DFT results

r²SCAN shifted to the HSE06 gap run on Ge2Ta2O8(SO4) in Cc finished: RI at 589 nm (almost normal to the bc plane) = 1.73, refractive index for 589 nm light polarised parallel to the b-axis = 1.76, refractive index (589 nm, 10° from c) = 1.76
r²SCAN + SOC run on Li3B5O8(OH)2 in P41212 finished: valence-band spin splitting = 1 meV, energy separation of the spin-split conduction bands = 0.00 meV